{"compound": "reaction MoH2Cp2* → MoHCp2* + H* on Mo(321) precovered with 10.8 NH per nm²", "system": "slab cell with a surface area of 1.67 nm²", "method": "optB88-vdW//rev-vdW-DF2", "remark": "the same calculation in rev-vdW-DF2 missed its lab check on clean surfaces' barriers; a pose with a barely broken bond is lower; an adsorbed state may be short-lived; no saddle, as the path falls straight to the products", "energy of the proposed path's top above the adsorbed reactant [eV]": 0.63}
{"compound": "diamond cubic Si", "space_group": "Fd-3m", "system": "W on Si's site, charge -1, 1 unpaired electron, no free-carrier scattering", "method": "HSE06 (partly with r2SCAN force constants) + T-matrix and Boltzmann transport", "remark": "the same calculation in r2SCAN missed its lab check on dopants that give free carriers; leaves out scattering by the defect's spin or reorientation; rough, as it's largely extrapolated to long waves; from a small supercell, whose images affect the defect strongly; the force constants are rough", "lattice thermal conductivity at 300 K (1e21 defects/cm³) [W/(m K)]": 16.7}